Simulation summary

Pb8SeS5Te2 (Fmm2) by HSEsol (remark: doubtful: the cell's symmetry or starting geometry may have kept it from a lower structure) → calculated band-gap energy 0.9 eV
Cd2Zn2Hg2S5Te (P1) by HSE06 → E_form -0.6 eV/atom
TaCu (P4/nmm), (110) surface plane, 7.9 Å thick layer by vdW-DF3-opt1 (remark: doubtful: it includes the strain energy of another functional's geometry) → specific surface energy 2.4 J m-2
Bi5SbTe9 (P3m1), neutral Bi vacancy (site 1 of 5), pure-element reservoirs, 45-atom supercell by HSE06+D3(BJ) (remark: doubtful: it includes the strain energy of another functional's geometry) → formation energy 3.7 eV
LaZr2Ir2 (I4/mmm), (100) surface plane, 9.0 Å thick layer by HSE06 → N(E) within ~0.2 eV of E_F 1.025 states/eV per atom
BaB2PbO6 (R-3), H substituting for O, sublattice concentration 1/24 by HSE06 → calculated largest gap near E_F 1.739 eV, calculated occupied-unoccupied gap 1.171 eV, net μ_spin per cell 1 Bohr magnetons, maximum atom-resolved spin moment 0.191 Bohr magnetons
Cs2InBr5 (P4/mmm) by B3LYP → modulus of rigidity (Hill average) 3.19 GPa, modulus of elasticity (Hill average) 8.40 GPa, single-crystal elastic constant C11 13.51 GPa, single-crystal elastic constant C12 1.18 GPa, single-crystal elastic constant C13 3.97 GPa, single-crystal elastic constant C33 28.68 GPa
dilithium oxide (Li2O) (P42/mnm), (001) surface plane, 10.7 Å thick layer by r²SCAN+D4 → calculated band-gap energy 3.6 eV [observed: bulk Li2O (Fm-3m): band gap = 8.0 eV (single crystal)]
Hf3Ta2NbC6 (P-3m1), Pb substituting for Hf (site 2 of 2), sublattice concentration 1/9 by vdW-DF2 → energy of substitution 8.0 eV
TlHClBr (Cm), (010) surface, 10.0 Å film by optB88-vdW → VBM depth below vacuum 6.1 eV
Hf3Ir2CuAl3 (P31m), In substituting for Ir, 1 in 6 by LDA → N(E) within ~0.4 eV of E_F 0.409 states/eV per atom
Rb2LiIrH6 (P-3m1), (11-20) surface plane, 8.9 Å thick layer by PBEsol → E_vac − E_CBM 2.0 eV
MgCd5Te6 (Cm), (010) surface plane, 13.7 Å thick layer by vdW-DF2 (remark: doubtful: it includes the strain energy of another functional's geometry) → specific surface energy 0.3 J m-2
La5Ag2In (I4/mcm), neutral La interstitial, 32-atom cell, from the pure elements by HSE06 (remark: doubtful: it includes the strain energy of another functional's geometry) → formation energy 1.4 eV
CdHg2Se2Te (Cm), Br substituting for Te, sublattice concentration 1/6 by HSE06 (remark: doubtful) → energy of substitution 0.0 eV
RuSbS (P21) by PET-OMAD-S (machine-learned potential) → E_form -0.5 eV/atom